formula; space group; case; method; remark; result; experimental value
LiOsSi2O6; No. 225; -; DFT-PBEsol; -; formation energy -0.76 eV/atom; -
CoWP; No. 62; +0.5% biaxial strain in the (001) plane; DFT-PBE; -; "longest distance from P to its first shell of neighbours 2.627 Å; strain normal to the (001) plane -0.408 %"; -
Lu4O3Se3; No. 8; on the lattice of Lu4O3S3; r²SCAN+D3(BJ); -; calculated band gap 1.72 eV; -
Ba2Mn2As2O; No. 194; -; DFT-PBEsol; not the ground state; lowest optical phonon at the zone centre (negative if imaginary) 41.78 cm⁻¹; -
CdMn3Te4; P-3m1; -; SevenNet-0 (machine-learned potential); not the ground state; lowest optical phonon at the zone centre (negative if imaginary) 21.78 cm⁻¹; -
WMoS4; -; isolated sheet, +1% biaxial strain in its plane; DFT-r2SCAN; -; calculated band gap 1.52 eV; -
PdNi3Si4; No. 6; -1% uniaxial strain along [001]; DFT-PBEsol; -; "density of states within about 0.2 eV of the Fermi level 0.275 states/eV per atom; energy relative to the unstrained cell 0.566 meV/atom; uniaxial stress, positive in tension -1.515 GPa"; -
CdSnO3; R32; +1.6% biaxial strain in the (11-20) plane, other dimensions held; DFT-PBEsol; doubtful; "hole mass (harmonic mean over directions) 1.687 m_e; energy relative to the unstrained cell 6.022 meV/atom"; -
rock-salt TiC; Fm-3m; -; AM05; -; "elastic constant C44 177.8 GPa; Poisson's ratio (Hill average) 0.210; longitudinal speed of sound in a polycrystal 10.30 km/s; transverse speed of sound in a polycrystal 6.240 km/s; elastic Debye temperature 956.3 K"; C44 177 GPa (single crystal), Poisson's ratio 0.19 (bulk value), longitudinal speed of sound 10.03 km/s (298 K), transverse speed of sound 6.1 km/s (ceramic, 96% dense, pulse-echo ultrasonic), Debye temperature 935 K (300 K)
ScY2AlO6; R3; -; SevenNet-l3i5 (machine-learned potential); -; bulk modulus 156 GPa; -
zinc silicon nitride; No. 187; -; vdW-DF; -; formation energy 0.24 eV/atom; -
CdHgSe2; No. 115; at 3 GPa; SevenNet-0 (machine-learned potential); -; volume 28.7 Å³/atom; -
Cu2HgSiSe4; No. 82; -; DFT-PBE; -; "lattice constant a 5.709 Å; lattice constant c 11.46 Å; density 5.971 g/cm³; mean distance to the nearest neighbour 2.413 Å; shortest distance from Si to its first shell of neighbours 2.345 Å; longest distance from Si to its first shell of neighbours 2.345 Å"; Cu2HgSiSe4 (wurtz-stannite, Pmn21): density 6.248 g/cm³ (300 K, X-ray)
Ta2VC3; No. 71; -2.4% biaxial strain in the (001) plane; DFT-r2SCAN; -; calculated band gap 0.00 eV; -
Li7Au2N3; R-3m; -; PBE+D3; without LO-TO splitting; highest zone-center phonon frequency 796 cm-1; -
ZrAlInC; No. 187; -; DFT-r2SCAN; -; "density 6.057 g/cm³; mean distance to the nearest neighbour 2.410 Å; lattice constant a 3.287 Å; lattice constant c 14.36 Å; mean distance from the Al site to its 3 nearest neighbours 2.106 Å"; -
HfZr2Ti2N5; No. 166; -0.8% biaxial strain in the (0001) plane; SevenNet-l3i5 (machine-learned potential); -; volume 11.1 Å³/atom; -
TiVZn6; No. 123; +1% uniaxial strain along [110]; DFT-r2SCAN; -; "density of states within about 0.2 eV of the Fermi level 0.592 states/eV per atom; energy relative to the unstrained cell 0.574 meV/atom; uniaxial stress, positive in tension 1.396 GPa"; -
stannic oxide; No. 154; -; DFT (LDA); -; "elastic constant C11 25.30 GPa; elastic constant C12 34.48 GPa; elastic constant C13 17.22 GPa; elastic constant C33 32.14 GPa; elastic constant C44 -11.38 GPa"; -
Sc2Fe4Al3B3; No. 63; -; DFT-PBE; -; formation energy -0.40 eV/atom; -
NaSbSeTe; R3m; -; HSE06@PBE; -; calculated smallest direct gap 1.653 eV; -
Ga6SbBi5; No. 8; -3% uniaxial strain along [010]; DFT-r2SCAN; -; calculated band gap 0.00 eV; -
titanium orthosilicate; No. 65; -; DFT-PBEsol; -; bulk modulus 256 GPa; -
Hg2ZnS2Se; No. 156; -2% uniaxial strain along [1-100]; PET-OMat-S (machine-learned potential); -; "energy relative to the unstrained cell 1.558 meV/atom; uniaxial stress, positive in tension -0.947 GPa"; -